Calculated properties

With r2SCAN+rVV10, we obtain for the (010) surface plane of CdPbAsP (Cc) (12.9 Å thin film) (remark: doubtful: it includes the strain energy of another functional's geometry) an E_surf of 0.65 J m⁻².